Compound  Case  Functional  Remark  ¹¹⁵In NMR quadrupolar coupling parameter C_Q [MHz]
low-density amorphous InGaZnO4 (5.53 g/cm³)  In atom (bonded to 6 O; to 5 O without the defect; 2.70 Å from the defect) at interstitial H (charge -1; as a hydroxyl; nearest metals In at 2.5 Å, In at 2.7 Å, Zn at 2.7 Å, In at 2.7 Å and In at 2.9 Å)  HSE06 on r2SCAN geometries  such values missed their lab check, which had only other elements; a learned potential made the glass; metals trap two of the electrons, and in HSE06 such forms are almost never as stable as charge +1; includes a lasting rearrangement of the glass  -212